Computed values

## LiMg2Co3O8 in R3m
SevenNet-0 (machine-learned potential) results
bulk modulus: 92 GPa

## Sn2Si3CGe4 in R3m
PET-MAD-S 1.6 (machine-learned potential) results
Hill shear modulus: 30.43 GPa
VRH Young's modulus: 80.06 GPa
elastic modulus C11: 103.9 GPa
elastic modulus C12: 56.51 GPa
elastic modulus C13: 43.65 GPa
elastic modulus C33: 162.1 GPa

## CdMnTe2 in Cm, ε_biax = -0.75% in the (001) plane
DFT-PBE results
remark: doubtful
hole effective mass m_h* harmonically averaged over directions: 0.301 m_e

## Mo6BC3 in Amm2
r2SCAN+rVV10+SOC results
near-Fermi-level density of states (DOS, window half-width ≈ 0.2 eV): 0.537 states/eV per atom

## HfZr2TiO8 in I-42m
PBEsol+U results
cell volume per atom: 10.9 A^3/atom

## Mo2SeTe3 in Imm2, +2% (010) biaxial strain, out-of-plane dimension fixed
rev-vdW-DF2 results
calculated E_g: 0.51 eV

## 24R-SiC, -0.75% axial strain in the [0001] direction
GFN1-xTB (tight binding) results
calculated lowest direct bandgap: 2.834 eV
experiment: unstrained SiC (3C, F-43m): smallest direct gap 6.0 eV (298 K)

## Al4P2AsSb in R3m
DFT-PBEsol results
softest optical mode frequency at q = 0 (negative if unstable): 48.44 1/cm